[Stillinger-Weber (force field)] ordered Cd0.25Hg0.75S0.125Se0.125Te0.75 (Pm): polycrystalline transverse sound velocity = 1.480 km s⁻¹, elastic-constant Debye temperature T_D = 156.2 K
[PBE] Ge3Sn5 (Cm): mass per unit volume = 5.023 g/cm3, mean nearest-neighbour (NN) spacing = 2.672 Å, unit-cell parameter a = 11.05 Å, cell length b = 4.480 Å, cell length c = 10.83 Å, β (conventional cell) = 90.10 deg
[PBEsol] AsSiTa (P4/nmm): electronic DOS in a window of about ±0.4 eV centered on the Fermi energy = 0.238 states/eV per atom
[PW91] Si2GeSn (P3m1), (11-20) surface, 8.2 Å film, hydrogen-capped: EA = 3.4 eV
[PET-OMat-S (machine-learned potential)] BrCs4P (R-3m): mean atomic volume = 54 Å³ per atom
[optB88-vdW] L21 Co2CrSi: electronic DOS in a window of about ±0.2 eV centered on the Fermi energy = 0.542 states/eV per atom, Fermi velocity averaged over the Fermi surface = 1.965 10⁵ m/s, maximum local spin moment = 1.978 Bohr magnetons
[r2SCAN] PdAs2 (Pa-3), Se substituting for As, 1 in 16: unit-cell parameter a = 6.040 Å, mean dopant–neighbour distance over the 4 closest atoms = 2.530 Å, ΔV/V (per-atom volumes) = 0.599 %
[PBE] AlInO3 (C2/m): m_e* = 0.29 mₑ
[PBEsol] ThReB4 (Cmmm), Mn substituting for Re, 1 in 4: electronic DOS in a window of about ±0.4 eV centered on the Fermi energy = 0.335 states/eV per atom
[PBEsol] O4ScTa (C2/m), (001)-oriented surface, 6.5 Å thick film: theoretical min. direct gap = 4.028 eV
[PBEsol] ordered LaAl0.25Ga0.75O3 (R-3) (remark: doubtful): m_e* = 0.56 mₑ
[LDA (VWN)] β-Sn (I41/amd), (110)-oriented surface, 6.2 Å thick film (remark: doubtful: it includes the strain energy of another functional's geometry): specific surface energy = 0.8 J/m^2 [experimental value: Sn (I41/amd): mean surface energy = 0.685 J/m² (solid-vapour, at the melting point)]
[PBE] ReW, (010)-oriented film, parent-cubic {110} orientation, thickness of about 9 Å, with replacement of the outermost rhenium by ruthenium: work function φ = 5.0 eV
[PBEsol] rutile SnO2 (P42/mnm): formation energy from the elements = -1.8 eV per atom [experimental value: formation enthalpy = -577.6 kJ/mol (tetragonal, 298.15 K)]
[HSE06+D3(BJ)-ATM] AuLiO (I4/mmm): theoretical min. direct gap = 2.696 eV
[PET-MAD-S 1.6 (machine-learned potential)] NaTl-type LiZn (Fd-3m), Ga_Zn, sublattice concentration 1/16: energy of substitution = -0.4 eV